Calculated properties

| Compound | System | Functional | Remark | ε_∞ (mean) |
|---|---|---|---|---|
| P21/c ZrO2 with 3.12% of the cations replaced by Ba and 3.12% by W | 0 GPa, Zr30BaWO64 quasirandom supercell, single configuration | r2SCAN meta-GGA | not checked against measurements | 4.93 |